The reaction [C11H19O2]* + Ru(EtCp)2 → EtCp* + [C11H19O2]Ru(EtCp)* (Ru(EtCp)2 = bis(ethylcyclopentadienyl)ruthenium) at a full inhibitor layer of 2,2,6,6-tetramethyl-3,5-heptanedione (enol) (bound by Hthd + OH* → C11H19O2* + H2O; 1.4 per nm²), less one molecule per cell, on amorphous SiO2 with 4.1 OH/nm² (1.45 nm² surface unit cell, gas-phase pressure of 10 Pa) was studied in transition-state theory on r2SCAN+rVV10 (remark: not checked against measurements; from a constrained structure, not a true saddle; one patch of a glass that a learned potential made; the slab has a lower form; with estimated vibrations), where its log₁₀ of the Arrhenius prefactor for the surface reaction starting from the adsorbed state, in s⁻¹, at 250 °C equals 13.2 and its log10 of the first-order rate constant for reaction of the adsorbed species, in s⁻¹, at 250 °C equals -48.4. Within RPBE-D3//r2SCAN+rVV10, AlMe2Cl adsorbed on hydroxylated monoclinic ZrO2(-111), with 4.5 bridging OH per nm² (adsorbed as the whole molecule, 0.75 per square nanometre) (remark: not checked against measurements; partly dissociated, with a bond stretched by over 18%; a bond of the surface opens) is found to have an Ead with ½ E([AlMe2Cl]2) as the gas-phase reference of -1.69 eV.